First-principles data

Q: What does r²SCAN give for cubic Ru$_{3}$Pt in Pm$\bar{3}$m, #221 (keeping the PtCu$_{3}$ lattice)?
A: The electronic density of states near the Fermi level (within about 0.2 eV) is 0.815 states/eV per atom, the average electron speed at the Fermi level is 7.343 10⁵ m/s, the directionally averaged bare plasma frequency is 10.05 eV and the ⟨ρλ⟩ (orientational average) is 3.786 10⁻¹⁶ Ω m².

Task: estimate the r²SCAN result for tetragonal AlCuRh$_{2}$ in P4/mmm, #123 (keeping the Ni$_{2}$CuAl lattice).
Answer: electronic density of states near the Fermi level (within about 0.2 eV) 0.931 states/eV per atom, average electron speed at the Fermi level 3.575 10⁵ m/s, directionally averaged bare plasma frequency 6.186 eV, Drude ħω_p (ab-plane component) 6.153 eV, ω$_{p}$ ∥ c 6.250 eV and ⟨ρλ⟩ (orientational average) 6.011 10⁻¹⁶ Ω m²

Q: What does HSE06 give for cubic Li$_{3}$Zn in Pm$\bar{3}$m, #221 (keeping the ZnAg$_{3}$ lattice)?
A: The electronic density of states near the Fermi level (within about 0.2 eV) is 0.358 states/eV per atom and the average electron speed at the Fermi level is 8.933 10⁵ m/s.

Q: What does LAK give for L21 Co$_{2}$FeGe (+2.4% axial strain along [110] at fixed cross-section)?
A: The electronic density of states near the Fermi level (within about 0.2 eV) is 0.150 states/eV per atom, the spin polarisation in the vicinity of the Fermi level is 98.17 % and the largest on-site spin moment is 3.143 Bohr magnetons.

Q: What does HISS+SOC give for orthorhombic W$_{4}$MoTa$_{3}$ in Cmmm, #65?
A: The electronic density of states near the Fermi level (within about 0.2 eV) is 0.447 states/eV per atom.

Task: estimate the GAM result for Al5N2As3 in R3m.
Answer: electronic density of states near the Fermi level (within about 0.2 eV) 0.077 states/eV per atom

Q: What does HSEsol give for VIr3 in P63/mmc (remark: doubtful)?
A: The electronic density of states near the Fermi level (within about 0.2 eV) is 0.300 states/eV per atom.

Q: What does optB88-vdW give for tetragonal Ga$_{2}$PtPdCa in I$\bar{4}$m2, #119 (keeping the CaPdCuGa$_{2}$ lattice)?
A: The electronic density of states near the Fermi level (within about 0.2 eV) is 0.500 states/eV per atom.

Task: estimate the PBEsol result for orthorhombic Al$_{3}$IrWTi in Amm2, #38.
Answer: electronic density of states near the Fermi level (within about 0.2 eV) 0.574 states/eV per atom, G$_{H}$ 77.20 GPa, modulus of elasticity (Hill average) 202.5 GPa, directionally averaged bare plasma frequency 3.093 eV, ⟨ρλ⟩ (orientational average) 18.42 10⁻¹⁶ Ω m² and Poisson's ratio (Hill) 0.312

Task: estimate the r2SCAN+SOC result for tetragonal Pt$_{2}$FeMg in P4/mmm, #123 (+0.5% biaxial strain parallel to (001)).
Answer: electronic density of states near the Fermi level (within about 0.2 eV) 0.512 states/eV per atom, largest on-site spin moment 3.353 Bohr magnetons and maximum absolute site-resolved orbital moment m$_{orb}$ 0.058 Bohr magnetons

Task: estimate the MS-PBEl result for HfTiAl2 in P4/mmm (+3% shear strain between [001] and [110]).
Answer: electronic density of states near the Fermi level (within about 0.2 eV) 0.752 states/eV per atom, average electron speed at the Fermi level 4.371 10⁵ m/s, energy relative to the unstrained structure 5.353 meV per atom and shear stress τ 3.262 GPa

Task: estimate the r²SCAN result for Cu2GeS2Se in Imm2 (-0.5% biaxial strain in the (001) plane).
Answer: electronic density of states near the Fermi level (within about 0.2 eV) 0.036 states/eV per atom, energy relative to the unstrained structure 0.282 meV per atom and average in-plane stress (tensile positive) -0.480 GPa

Q: What does r²SCAN give for orthorhombic Pd$_{5}$RuGeSi$_{2}$ in Amm2, #38?
A: The electronic density of states near the Fermi level (within about 0.2 eV) is 0.449 states/eV per atom.

Q: What does revTPSS give for rhombohedral PdMo$_{2}$Te$_{3}$Se$_{3}$ in R3, #146?
A: The electronic density of states near the Fermi level (within about 0.2 eV) is 0.788 states/eV per atom, the spin polarisation in the vicinity of the Fermi level is -4.20 % and the largest on-site spin moment is 1.147 Bohr magnetons.

Q: What does r²SCAN give for monoclinic CoCa$_{3}$C$_{4}$ in C2/m, #12?
A: The electronic density of states near the Fermi level (within about 0.2 eV) is 0.303 states/eV per atom.

Q: What does WC give for cubic InCu$_{2}$Hf in Fm$\bar{3}$m, #225?
A: The electronic density of states near the Fermi level (within about 0.2 eV) is 0.329 states/eV per atom and the average electron speed at the Fermi level is 7.193 10⁵ m/s.

Q: What does rVV10+U give for cubic FeBaO$_{3}$ in Pm$\bar{3}$m, #221?
A: The electronic density of states near the Fermi level (within about 0.2 eV) is 0.330 states/eV per atom, the spin polarisation in the vicinity of the Fermi level is 14.27 % and the largest on-site spin moment is 3.676 Bohr magnetons.

Task: estimate the r²SCAN result for Zr2Hf2CoIrSi4 in C222.
Answer: electronic density of states near the Fermi level (within about 0.2 eV) 0.514 states/eV per atom, spin polarisation in the vicinity of the Fermi level 6.48 % and largest on-site spin moment 1.467 Bohr magnetons

Task: estimate the r²SCAN result for CaAu2GaAl in I-4m2 (on the lattice of CaZn2GaAl).
Answer: electronic density of states near the Fermi level (within about 0.2 eV) 0.420 states/eV per atom, directionally averaged bare plasma frequency 6.575 eV, Drude ħω_p (ab-plane component) 6.968 eV, ω$_{p}$ ∥ c 5.708 eV, ⟨ρλ⟩ (orientational average) 9.908 10⁻¹⁶ Ω m² and product of resistivity and electron mean free path in the ab plane 8.863 10⁻¹⁶ Ω m²

Q: What does AM05 give for orthorhombic Cr$_{4}$N in Cmmm, #65 (under 7.5 GPa)?
A: The electronic density of states near the Fermi level (within about 0.2 eV) is 1.029 states/eV per atom.

Q: What does r²SCAN give for orthorhombic NiCoLaCa in Amm2, #38?
A: The electronic density of states near the Fermi level (within about 0.2 eV) is 0.637 states/eV per atom and the average electron speed at the Fermi level is 2.376 10⁵ m/s.

Task: estimate the r2SCAN+SOC result for CaMgIn in I4/mmm.
Answer: electronic density of states near the Fermi level (within about 0.2 eV) 0.622 states/eV per atom

Q: What does HSE06 give for hexagonal SnCuY in P6$_{3}$mc, #186 (keeping the YAuSn lattice)?
A: The electronic density of states near the Fermi level (within about 0.2 eV) is 0.111 states/eV per atom.

Task: estimate the GFN1-xTB (tight binding) result for rhombohedral PbSi$_{3}$CGe$_{3}$ in R3m, #160.
Answer: electronic density of states near the Fermi level (within about 0.2 eV) 0.083 states/eV per atom

Task: estimate the SCAN+rVV10 result for tetragonal AgNiTi in I4mm, #107.
Answer: electronic density of states near the Fermi level (within about 0.2 eV) 0.364 states/eV per atom and average electron speed at the Fermi level 4.302 10⁵ m/s

Task: estimate the PBEsol result for InAu2Sb in R-3m (+0.8% uniaxial strain along [1-100]).
Answer: electronic density of states near the Fermi level (within about 0.2 eV) 0.435 states/eV per atom, average electron speed at the Fermi level 11.07 10⁵ m/s, energy relative to the unstrained structure 0.130 meV per atom and stress along the uniaxial loading direction (positive for tension) 0.240 GPa

Q: What does HSE06 give for CaSc2Cu3 in P4/mmm?
A: The electronic density of states near the Fermi level (within about 0.2 eV) is 0.649 states/eV per atom.

Q: What does r2SCAN+SOC give for rhombohedral NiPdO$_{2}$ in R$\bar{3}$m, #166 (-1% biaxial strain parallel to (0001))?
A: The electronic density of states near the Fermi level (within about 0.2 eV) is 0.572 states/eV per atom, the average electron speed at the Fermi level is 3.123 10⁵ m/s, the energy relative to the unstrained structure is 2.242 meV per atom and the average in-plane stress (tensile positive) is -3.481 GPa.

Task: estimate the HSE06 result for orthorhombic NiMo in Pmma, #51 (keeping the MoPt lattice).
Answer: electronic density of states near the Fermi level (within about 0.2 eV) 0.639 states/eV per atom and average electron speed at the Fermi level 4.004 10⁵ m/s

Q: What does HSE06 give for tetragonal Ru$_{3}$Mo$_{2}$ in I4/mmm, #139?
A: The electronic density of states near the Fermi level (within about 0.2 eV) is 0.770 states/eV per atom.

Q: What does SCAN give for MnP-type tungsten phosphide (+3% biaxial strain parallel to (001))?
A: The electronic density of states near the Fermi level (within about 0.2 eV) is 0.422 states/eV per atom.

Q: What does PBEsol give for tetragonal AgScO in P4/nmm, #129?
A: The electronic density of states near the Fermi level (within about 0.2 eV) is 0.232 states/eV per atom, the G$_{H}$ is 32.86 GPa, the modulus of elasticity (Hill average) is 87.72 GPa, the C$_{11}$ is 139.6 GPa, the C$_{12}$ is 90.91 GPa and the C$_{13}$ is 60.08 GPa.